DFT-PBE run on B6 Y1 (Pm3̄m, No. 221) finished: formation energy = -0.40 eV per atom